With r2SCAN+rVV10, we obtain for a supported Nb_3 cluster on bare RuAl(110) (lowest-energy structure found, unreacted with the surface) (remark: this method missed its lab check; the program warned about an electronic state; the slab's magnetism may be an artefact) a cluster binding energy per atom vs. separated adatoms on the surface (positive = bound) of -0.10 eV, an energy required to detach a single atom from the cluster onto the bare surface as an isolated adatom of 0.14 eV, an energy per atom relative to the bulk metal of 0.53 eV and an E_b = (E_slab + n E_atom − E_cluster/slab)/n of 6.23 eV.

With PBEsol, we obtain for a 4-atom Mg cluster on bare θ-TaN(0001), ending in Ta (lowest form found, unreacted with the surface) (remark: the same calculation in r2SCAN+rVV10 missed its lab check) a cluster binding energy per atom vs. separated adatoms on the surface (positive = bound) of -0.08 eV, an energy required to detach a single atom from the cluster onto the bare surface as an isolated adatom of -0.11 eV, an energy per atom relative to the bulk metal of -0.61 eV, an E_b = (E_slab + n E_atom − E_cluster/slab)/n of 2.33 eV and an energy to split into supported clusters of 2 and 2 atoms of -0.05 eV.